Calculated properties

PBEsol gives WRuO4 (Cmmm) a mean density of states in a window of roughly ±0.2 eV centred on EF of 0.473 states/eV per atom, a modulus of rigidity (Hill average) of 114.1 GPa and a Young's modulus (Voigt–Reuss–Hill average) of 301.6 GPa. PBEsol gives the (010) surface plane of Cu5Ni (No. 12) (15.1 Å film) an average distance from each atom to its closest neighbor of 2.477 angstrom, a film thickness measured between the outermost atomic centers of 13.70 angstrom and a min. internuclear distance of 2.439 angstrom. GLLB-SC predicts that the (10-10) surface of 2H-SiC (P63mc) (8.0 Å film, hydrogen-capped) has a calculated direct band gap of 5.019 eV. Experiment gives bulk SiC (3C, F-43m) a smallest direct gap of 6.0 eV (298 K). r2SCAN predicts that a substitutional selenium impurity at the oxygen site (site 4 of 4) in ordered Mg0.25Zn0.75O (No. 156) (1 in 16) has a unit-cell parameter a of 3.289 angstrom, a c lattice constant of 10.55 angstrom, an average of the 4 shortest interatomic distances from the doping site of 2.339 angstrom and a ΔV_atom/V_atom of 4.691 %. r2SCAN gives BiSbSe3 (No. 160) (remark: doubtful: it includes the strain energy of another functional's geometry) an E_form of -0.3 eV atom⁻¹. MACE-MPA-0 (machine-learned potential) predicts that the (100) surface of CoCrSi2 (P21) (4.6 Å film) has a surface energy γ of 2.3 J/m². MACE-MPA-0 (machine-learned potential) predicts that PbCdTe2 (R-3m) has a lowest zone-centre optic mode frequency (negative when imaginary) of 34.63 cm-1. r2SCAN gives the neutral carbon interstitial in rock salt zirconium nitride (No. 225) (54-atom cell) a mean density of states in a window of roughly ±0.4 eV centred on EF of 0.293 states/eV per atom. PET-OMat-S (machine-learned potential) gives ordered CdSe0.25S0.75 (No. 215) a volume per atom of 27 Å3/atom. r2SCAN gives rock-salt AlAs (Fm-3m) a unit-cell parameter a of 5.256 angstrom, a theoretical density of 4.661 g cm⁻³, an average distance from each atom to its closest neighbor of 2.628 angstrom and an average distance d_avg from As to the 6 nearest atoms of 2.628 angstrom. When AlAs (cubic, F-43m) is measured, the density is 3.76 g/cm³ (300 K). HSE03 predicts that the (11-20) surface plane of ordered HgSe0.5Te0.5 (No. 160) (6.9 Å film) has a CBM depth below vacuum of 4.3 eV. LDA predicts that the (100) surface plane of arsenopyrite iron arsenic sulfide (5.2 Å film) (remark: doubtful) has an average distance from each atom to its closest neighbor of 2.174 angstrom, a film thickness measured between the outermost atomic centers of 3.390 angstrom and a min. internuclear distance of 2.146 angstrom. PBE gives the (001) surface plane of WSBr (No. 216) (15.1 Å film) a CBM depth below vacuum of 4.0 eV. LDA predicts that a neutral bismuth-on-tellurium antisite (next to 4 Bi and 2 Sb) in a sheet of BiSbSe2Te (20-atom cell) has an ionization potential (IP) of 5.6 eV. LDA gives a substitutional silicon impurity at the gallium site (next to 1 As and 3 P) in AlGa2P2As (No. 156) (1 in 8) a unit-cell parameter a of 3.882 angstrom, a c lattice constant of 9.420 angstrom, an average of the 4 shortest interatomic distances from the doping site of 2.317 angstrom and a ΔV_atom/V_atom of -0.402 %. rev-vdW-DF2 predicts that a sheet of BiSrS2F (No. 129) (2 layers) has a CBM depth below vacuum of 4.7 eV.